Computed values

Sr2SeH2 [P-3m1] by r2SCAN+D4 → conduction-band effective mass 0.58 m₀
MgPb3Se2Te2 [R3m], +2% biaxial strain in the (10-10) plane by GFN1-xTB (tight binding) → energy difference ΔE with respect to the unstrained lattice 5.683 meV atom⁻¹, mean in-plane stress σ∥ (positive = tensile) 1.714 GPa
tungstenite (S2W) [P63/mmc], -1% biaxial strain in the (0001) plane by r2SCAN+D3(BJ) → relative change in the (0001) interplanar spacing 0.376 %
Ga2AlP2As [P-3m1], at 3 GPa by MACE-MPA-0 (machine-learned potential) (remark: without LO-TO splitting) → highest Γ-point phonon frequency 251 cm-1
Ag2CuMg [I4/mmm], +2.4% biaxial strain in the (110) plane, other dimensions held by DFT (r2SCAN) → average nearest-neighbor distance ⟨dNN⟩ 2.857 Å, minimum first-shell distance around Mg 2.857 Å, maximum first-shell Mg–neighbour separation r_max 2.939 Å
GeNiPd [P4/nmm], +1% uniaxial strain along [110] by DFT-PBEsol → V/N 13.3 Å³ per atom
SrZnO2 [P3121] by r2SCAN+D3(BJ) → mh* (harmonic average over directions) 2.518 m₀
Be4CdTe5 [I-4m2], -1.6% uniaxial strain along [001] by M11-L → computed Eg^dir 2.465 eV